Simulation summary

hybrid DFT (HSE06) run on gallium nitride, Sb(Ga) defect, charge +1, spin 1/2, about C3v symmetry, nucleus: Ga with 4 N at 1.92 to 1.97 Å, 3.88 Å from the atom with the most spin, mean of 6 alike (remark: the isotropic part lacks core polarization) finished: A_iso(⁶⁹Ga) = -7.54 MHz, axial hyperfine coupling constant b of ⁶⁹Ga (with A∥ = a + 2b) = 0.44 MHz
r2SCAN on HSE06 geometries run on beta-gallium(III) oxide, Zn(Ga) defect, charge 0, spin 1/2, on the Ga site with 4 O at a mean 1.84 Å, about Cs symmetry, nucleus: Ga with 6 O at 1.88 to 2.10 Å, 4.35 Å from the atom with the most spin, mean of 2 alike (remark: the isotropic part lacks core polarization; in a test radical the isotropic part was over 25% off the all-electron value) finished: A_iso(⁶⁹Ga) = -6.51 MHz, axial hyperfine coupling constant b of ⁶⁹Ga (with A∥ = a + 2b) = 0.59 MHz